Simulation summary

compound, symmetry, case, functional, remark, surface energy [J/m2]
HfTe, P-6m2, "(11-20) facet, slab thickness = 11.1 Å", HSE, doubtful: it includes the strain energy of another functional's geometry, 1.16
Sc4AsSe4, I4/m, "(110) facet, slab thickness = 6.0 Å", GGA-PBEsol, -, 1.03
YFeGe, I4/mmm, "(100) facet, slab thickness = 6.0 Å", HSE, doubtful: it includes the strain energy of another functional's geometry, 1.43
La2PdGe2, C2/m, "(010) facet, slab thickness = 6.6 Å", GGA-PBEsol, -, 1.30
1T-palladium diselenide, -, "(11-20) facet, slab thickness = 7.5 Å", r²SCAN, -, 0.76
RuPt, R-3m, "(11-20) surface, 8.1 Å film", r²SCAN, -, 2.47
UB12 (uranium dodecaboride), Fm-3m, "(001) facet, slab thickness = 11.1 Å", MS-PBEl, doubtful: it includes the strain energy of another functional's geometry, 4.19
Sr2Ca2SbBiO, I4mm, "(100) surface, 11.9 Å film", HISS+SOC, doubtful: it includes the strain energy of another functional's geometry, 0.94
LaPtGe3, I4mm, "(100) facet, slab thickness = 9.0 Å", HISS, doubtful: it includes the strain energy of another functional's geometry, 0.86
Ga5P2AsSb2, Imm2, "(010) facet, slab thickness = 8.1 Å", SG4, doubtful: it includes the strain energy of another functional's geometry, 0.60
YAu4Sn, P4/mmm, "(110) facet, slab thickness = 10.3 Å", GGA-PBEsol, -, 0.75
Sc2ZnAl3, P6_3/mmc, "(10-10) facet, slab thickness = 9.2 Å", HSE, doubtful: it includes the strain energy of another functional's geometry, 1.41
YPd2Si2, I4/mmm, "(100) facet, slab thickness = 12.3 Å", HSE, doubtful: it includes the strain energy of another functional's geometry, 1.71
CaPtGe, P2_1/c, "(001) facet, slab thickness = 7.0 Å", r2SCAN+SOC, doubtful: it includes the strain energy of another functional's geometry, 1.37
Bi3PS3, P2_1/m, "(010) facet, slab thickness = 8.1 Å", PBEsol+D3(BJ), doubtful: it includes the strain energy of another functional's geometry, 0.67
Co3NiCu3, Imm2, "(010) facet, slab thickness = 8.7 Å", PET-OMat-S (machine-learned potential), -, 2.11
Ti2TaCo3, P4/mmm, "(101) facet, slab thickness = 8.2 Å", r2SCAN+rVV10, -, 2.87
Sc3RhIn3Sn2, P-62m, "(10-10) surface, 19.0 Å film", rev-vdW-DF2, doubtful: it includes the strain energy of another functional's geometry, 0.81
Ga4BP4Sb, R3m, "(11-20) facet, slab thickness = 5.7 Å", MACE-MPA-0 (machine-learned potential), -, 0.37
RhAl3, P6_3/mmc, "(0001) facet, slab thickness = 15.5 Å", WC, doubtful: it includes the strain energy of another functional's geometry, 1.54
Cs2HfCl4Br2, C2/m, "(100) facet, slab thickness = 19.1 Å", HSE, -, 0.08
TaRuCo, P63/mmc, "(10-10) surface, 14.6 Å film", BEEF-vdW, doubtful: it includes the strain energy of another functional's geometry, 2.61
Ba2Ta2O7, C2/m, "(110) facet, slab thickness = 18.6 Å", r²SCAN, -, 0.49
Cs3RbK2Sb2, P3m1, "(11-20) surface, 6.1 Å film", GGA-PBEsol, -, 0.16
blossite (copper pyrovanadate), -, "(010) facet, slab thickness = 15.2 Å", HISS, not the ground state; doubtful: it includes the strain energy of another functional's geometry, 0.45
Hf3P, Cmcm, "(010) facet, slab thickness = 5.1 Å", SOGGA, doubtful: it includes the strain energy of another functional's geometry, 2.15
RbHg2InTe4, I222, "(010) facet, slab thickness = 4.4 Å", r²SCAN, -, 0.12
MgScCu2Ga2, P-3m1, "(11-20) facet, slab thickness = 10.6 Å", r²SCAN, -, 1.45
scheelite-type lithium scandium tetrafluoride, -, "(001) facet, slab thickness = 12.5 Å", r²SCAN, -, 0.54
TiAg4, I4/m, "(100) facet, slab thickness = 16.1 Å", rev-vdW-DF2, doubtful: it includes the strain energy of another functional's geometry, 1.74
Fe2PtPdNi2, P4/mmm, "(110) facet, slab thickness = 7.4 Å", WC, doubtful: it includes the strain energy of another functional's geometry, 2.44
TiFe2In, P4/mmm, "(110) facet, slab thickness = 4.2 Å", BEEF-vdW, doubtful: it includes the strain energy of another functional's geometry, 1.16